Simulation summary

PBE predicts that Bi2O4Pb in #15 has a formation energy of -1.15 eV/atom.
HSE06 gives PbLaO2I in Cmcm a formation energy of -2.21 eV/atom.
r2SCAN predicts that EuN2Nb in #166 has a formation energy of -1.34 eV/atom.
r2SCAN+rVV10 gives CoScSi2 in #63 a formation energy of -0.67 eV/atom.
r2SCAN+rVV10 gives SrB6O10 in Cm a formation energy of -2.68 eV/atom.
r2SCAN+rVV10 gives TlBa2BiS4 in C2/m a formation energy of -1.48 eV/atom.
HSE06+D3 gives barium hexafluoroantimonate in #2 a formation energy of -2.77 eV/atom.
r2SCAN predicts that Ge2O6Sn in #162 has a formation energy of -1.81 eV/atom.
r2SCAN gives NbO6RbW in #19 (no spin) a formation energy of -2.62 eV/atom.
r2SCAN predicts that Ca2Rh3Sb in R-3m has a formation energy of -0.69 eV/atom.
r2SCAN gives potassium tetrafluoroaluminate in #8 a formation energy of -3.63 eV/atom.
r2SCAN+rVV10 gives BeCN2 in P1 a formation energy of -0.63 eV/atom.
r2SCAN gives C2MoW in #187 a formation energy of -0.17 eV/atom.
HSE06+D3 gives AlInS3 in #9 a formation energy of -0.92 eV/atom.
r2SCAN predicts that GeNa2S3 in #14 has a formation energy of -1.00 eV/atom.
r2SCAN gives zinc gallate in #55 a formation energy of -1.88 eV/atom.
r2SCAN gives Ruddlesden-Popper Sr2ZrO4 in I4/mmm a formation energy of -3.39 eV/atom.
r2SCAN gives Al20ThV2 in #227 a formation energy of -0.22 eV/atom.
r2SCAN gives F4N2SrTh2 in #129 a formation energy of -3.50 eV/atom.
r2SCAN+rVV10 predicts that PbSe9Sn2Sr6 in #8 has a formation energy of -1.75 eV/atom.
r2SCAN+rVV10 predicts that Rb2HfPdAs2 in P-4m2 has a formation energy of -0.78 eV/atom.
r2SCAN+rVV10 predicts that K8Li5Be7AlF30 in Pmm2 has a formation energy of -3.38 eV/atom.
r2SCAN+rVV10 predicts that Ba2PdTe4 in #71 has a formation energy of -1.25 eV/atom.
Experiment gives YAs (Fm-3m) a formation enthalpy of -77.4 kcal/mol (NaCl structure). r2SCAN+rVV10 predicts that rock-salt yttrium arsenide in #225 has a formation energy of -1.83 eV/atom.